With PBEsol on HSE06 geometries, we obtain for the Ga-vacancy pair (Ga(Si)–V(C)) in 4H-SiC [P6₃mc] (4H polytype, charge 0, spin 1/2, on the hexagonal site of Si and the quasi-cubic site of C, about Cs symmetry, nucleus: Si with 3 C at 1.87 to 1.89 Å, with the most spin) an atomic spin population (Voronoi partitioning) of 0.326 electrons.
With r2SCAN on r2SCAN+rVV10 geometries, we obtain for a surface O atom (bonded to H and Zn; accepting an H bond from O; 0.6 Å above the adsorbate-free surface's top heavy atom) beside reacted B2H6 (rearranged) on hydroxylated wurtzite ZnO(0001) (5.6 bridging OH/nm²) (coverage 0.92 per nm²) (remark: the slab has an unscreened polarization field; other products may be lower) a ground-state q_Bader(O) of -1.27 e and a Bader charge of O with the core hole (hole charge included) of -0.84 e.
With hybrid DFT (HSE06), we obtain for a substitutional Ag impurity at the Si site in zinc-blende SiGe [F4̄3m] (an ordered alloy, net spin 1 μB at charge 0 and 2 μB at charge -1) (remark: the spin is unsure) a generalized coordinate change ΔQ, charge states 0/-1 of 1.95 amu^½ Å and a maximum atomic displacement between charge states 0 and -1 of 0.09 Å.
Calculations on zinc blende ZnO doped with Sc on 8.33% of cation sites, charge-compensated by cation vacancies on 4.17% of cation sites (stress-free, one quasi-random Zn42Sc4O48 cell) with r2SCAN+rVV10 yield a cell length a of 4.541 Å.